## amorphous InGaZnO4 of low density (4.75 g/cm³), O vacancy with one H 4.1 Å away (charge 0; as H on metal; the missing O was bonded to 1 In and 2 Ga; the metals nearest to the vacant site are In at 1.7 Å, Ga at 2.3 Å, Zn at 2.3 Å, Zn at 3.8 Å and Ga at 3.8 Å)
HSE06 results
remark: not checked against measurements; a learned potential made the glass
relative energy referenced to the average of the two adjacent charge states (if positive, not stable at any Fermi level): 2.01 eV

## amorphous ternary oxide containing gallium and zinc in a mole ratio of 2 to 1, O vacancy (charge +1; the missing O was bonded to 3 Ga; nearest metals Ga at 1.6 Å, Ga at 1.9 Å, Ga at 2.1 Å, Zn at 3.2 Å and Ga at 3.2 Å)
HSE06 results
remark: not checked against measurements; a learned potential made the glass
relative energy referenced to the average of the two adjacent charge states (if positive, not stable at any Fermi level): 1.29 eV